| crystal | method | remark | refractive index n at λ = 1550 nm |
|---|---|---|---|
| a-Ge₃₉P₅Te₅₆ | r2SCAN with HSE06's shift | a learned potential made the glass | 4.774 |
| amorphous Sb18In12Ge11Te59 | r2SCAN with HSE06's shift | a learned potential made the glass | 4.688 |
| amorphous As31Sb31Se38 | r2SCAN with HSE06's shift | a learned potential made the glass | 3.957 |
| a-Ge₅₀S₅₀ (at.%) | r2SCAN with HSE06's shift | a learned potential made the glass | 3.261 |